We ran rev-vdW-DF2//r²SCAN+rVV10 on the reaction Hf(OiPr)4 → Hf(OiPr)3* + OiPr* (Hf(OiPr)4 = tetraisopropoxohafnium) on Mo (110), bare (A = 1.54 nm² per cell) (remark: not checked against measurements) and found that its reaction energy from the separated reactants to the adsorbed products, with the surface annealed is -3.45 eV.
When the reaction O-H* + Ru(EtCp)2 → O-Ru(EtCp)* + EtCpH (Ru(EtCp)2 = bis(ethylcyclopentadienyl)ruthenium) at a full inhibitor layer of trimethoxy(propyl)silane (bound by Si(nPr)(OMe)3 + H* → SiC5H13O2* + CH4O; 2.5 per nm²), less one molecule per cell, on a-HfO2 (6.7 OH/nm²) (A = 1.19 nm² per cell) is calculated with HSE06-D3(BJ)//r²SCAN+rVV10 (remark: not checked against measurements; a surface atom is drawn up, over an unknown barrier; one patch of a glass that a learned potential made; the separated products may be too high), the ΔE_rxn (separated reactants → separated products) is 3.20 eV.
We ran optB88-vdW//r²SCAN+rVV10 on the reaction O-H* + Ru(EtCp)(dmpd) → O-Ru(EtCp)* + Hdmpd (Ru(EtCp)(dmpd) = (2,4-dimethylpentadienyl)(ethylcyclopentadienyl)ruthenium) at a full inhibitor layer of acetic acid (bound by AcOH + OH* → C2H3O2* + H2O; 0.7 per nm²) on SiOCH model surface of methylated a-SiO2 (2.8 Si-CH3/nm², 1.4 OH/nm²) (A = 1.45 nm² per cell) (remark: not checked against measurements; one patch of a glass that a learned potential made; the slab may have a lower form) and found that its E(adsorbed products) − E(separated reactants) is -0.10 eV and its ΔE_rxn (separated reactants → separated products) is 1.41 eV.
We ran optB88-vdW//r²SCAN+rVV10 on the reaction HfCp(OMe)3 → Hf(C5H5)(OMe)2* + OMe* (HfCp(OMe)3 = (cyclopentadienyl)trimethoxohafnium) on Ru (0001), bare (A = 1.01 nm² per cell) (remark: not checked against measurements) and found that its reaction energy from the separated reactants to the adsorbed products, with the surface annealed is -2.30 eV.
We ran rev-vdW-DF2 on the reaction AlH(CH3)2I* + ScI2* → Al(CH3)2I* + ScHI2* on the Al/Sc-terminated Al3Sc(111) surface (remark: this method puts whole depositions too far uphill) and found that its ΔE of reaction with adsorbates at infinite separation is -0.20 eV.
We ran r²SCAN+rVV10//rev-vdW-DF2 on the reaction CH3C(C)(CH2)NH2* → CH3C(CH2)NH2* + C* on Mo/N-terminated β-Mo2N(001) (remark: not checked against measurements) and found that its ΔE of reaction with adsorbates at infinite separation is -0.53 eV.
When the reaction AlMe3 → AlMe2* + Me* (AlMe3 = trimethylaluminium) on bare Cu(111) (0.88 nm² cell) is calculated with r²SCAN+rVV10 (remark: not checked against measurements), the E(adsorbed products) − E(separated reactants) is -1.12 eV.
We ran RPBE//rev-vdW-DF2 on the surface reaction IrCl(CO)3(ads) + SiH3(ads) → Ir(CO)3(ads) + SiH3Cl(ads) on Ir(111) (remark: this method puts whole depositions too far uphill) and found that its ΔE of reaction with adsorbates at infinite separation is 0.28 eV.
We ran r²SCAN+rVV10 on the reaction GeH3* → GeH2* + H* (decomposition of an adsorbed fragment; the group's H moves to a surface Si atom that is two bonds from its site, and its Ge atom bonds to a surface Si atom that is bonded to its site) at the two atoms of one dimer (Si-GeH3 and Si-H) on otherwise clean Si(001)-2×1 with in-plane strain ε∥ = +3.0% (A = 2.51 nm² per surface cell) (remark: not checked against measurements; a bare dimer is flat rather than buckled in some state; on this stretched face a flat dimer may be lower; the path was followed in a higher electronic state) and found that its reaction energy (negative = exothermic) is -0.32 eV.
When Al(CH3)2(ads) → Al(CH3)(ads) + CH3(ads) on Rh(211) is calculated with r²SCAN+rVV10//rev-vdW-DF2 (remark: this method puts whole depositions too far uphill; the slab's lower magnetic state isn't used), the ΔE of reaction with adsorbates at infinite separation is -0.63 eV.
We ran rev-vdW-DF2 on r²SCAN+rVV10 geometries on the reaction Si-H + H2O → Si-OH + H2 of one molecule with one Si-H bond in silicon-rich hydrogenated amorphous silicon nitride (SiN:H) with 13% H (modelled as Si52N56H16) (at one 1.49 Å bond picked for a low transition state, with the attacked Si bonded to 1 H, 2 N and 1 Si, and the leaving H to 1 Si) (remark: the same calculation in r2SCAN+rVV10 missed its lab check on reaction energies; the glass is a bond-switching model) and found that its E(reacted glass) + E(gas-phase by-product) − E(pristine glass) − E(gas-phase reactant) is -1.14 eV.
We ran r²SCAN+rVV10//rev-vdW-DF2 on the fragmentation of adsorbed Nb(CH3)2Cl2 into Nb(CH3)Cl2 and CH3 adspecies on Si-terminated NbSi2(10-12) (remark: this method puts whole depositions too far uphill; the surface itself rearranges) and found that its ΔE of reaction with adsorbates at infinite separation is -1.36 eV.
We ran r²SCAN+rVV10//rev-vdW-DF2 on Ti(NH)F(ads) → TiNF(ads) + H(ads) on TiN(100) with mixed N/Ti termination (remark: this method puts whole depositions too far uphill) and found that its ΔE of reaction with adsorbates at infinite separation is 0.92 eV.
We ran optB88-vdW//r²SCAN+rVV10 on the reaction HfCp(OMe)3 → Hf(OMe)3* + C5H5* (HfCp(OMe)3 = (cyclopentadienyl)trimethoxohafnium) on Co (0001), bare (A = 0.84 nm² per cell) (remark: not checked against measurements) and found that its reaction energy from the separated reactants to the adsorbed products, with the surface annealed is -2.51 eV.
When CHNH2(a) → NH2(a) + CH(a) on the Si-terminated (111) surface of TiSi2 with the C54 structure is calculated with optB88-vdW//rev-vdW-DF2 (remark: not checked against measurements), the ΔE of reaction with adsorbates at infinite separation is -0.86 eV.
We ran ωB97M-V//r²SCAN+rVV10 on the reaction Ru(tmm)(CO)3 → Ru(tmm)(CO)2* + CO (Ru(tmm)(CO)3 = tricarbonyl(trimethylenemethane)ruthenium) at a full inhibitor layer of butanethiol (bound by BuSH + OH* → C4H9S* + H2O; 2.7 per nm²), less one molecule per cell, on amorphous TiO2 with 4.1 OH per nm² (1.46 nm² cell) (remark: not checked against measurements; one patch of a glass that a learned potential made) and found that its E(adsorbed products) − E(separated reactants) is 0.57 eV.
When the reaction [C5H7O2]* + MoO2Cl2 → Cl* + [C5H7O2]MoO2Cl* at a full inhibitor layer of acetylacetone (enol) (bound by Hacac + OH* → C5H7O2* + H2O; 3.0 per nm²) on hydroxylated m-ZrO2(-111) with 4.5 × 10¹⁴ bridging OH/cm² (A = 1.33 nm² per cell) is calculated with optB88-vdW//r²SCAN+rVV10 (remark: not checked against measurements), the E(adsorbed products) − E(separated reactants) is -0.37 eV.
We ran HSE06-D3(BJ)//r²SCAN+rVV10 on the reaction O-H* + MoO2Cl2 → O-MoO2Cl* + HCl at a full inhibitor layer of bis(dimethylamino)dimethylsilane (bound by SiMe2(NMe2)2 + H* → SiC4H12N* + C2H7N; 2.0 per nm²) on β-Si3N4(0001) with 6.0 OH and 6.0 NH per nm² (1.50 nm² cell) (remark: not checked against measurements; the slab has a lower form) and found that its E(adsorbed products) − E(separated reactants) is 0.22 eV and its ΔE_rxn (separated reactants → separated products) is 0.51 eV.
We ran ωB97M-V//r²SCAN+rVV10 on the reaction OH* + CF3COOH → O2CCF3* + H2O (surface group's replacement) on OH-terminated α-Al2O3(0001) with a bridging-OH coverage of 15.3 per nm² (A = 1.37 nm² per surface cell) (remark: not checked against measurements) and found that its ΔE_rxn from the separated reactants to the separated products is -0.33 eV.
When the reaction MoCl5 → MoCl4* + Cl* at a full inhibitor layer of butanethiol (bound by BuSH + OH* → C4H9S* + H2O; 3.1 per nm²) on a-Ta2O5 (4.7 OH/nm²) (A = 1.27 nm² per cell) is calculated with optB88-vdW//r²SCAN+rVV10 (remark: not checked against measurements; one patch of a glass that a learned potential made; other bonds change too; the slab has a lower form), the E(adsorbed products) − E(separated reactants) is -0.58 eV.
When Cl transfer to the surface (SiCl4* → SiCl3* + Cl*) on the Si-terminated (112) slab of tetragonal MoSi2 with a preadsorbed N layer of 7.3 atoms nm⁻² (in-plane cell area 1.24 nm²) is calculated with r²SCAN+rVV10//rev-vdW-DF2 (remark: not checked against measurements; the surface itself rearranges; the layer rearranges into a lower form than its reference; the layer has a lower arrangement that the search missed; may include a further rebuilding of the surface), the ΔE of reaction with adsorbates at infinite separation is -0.87 eV.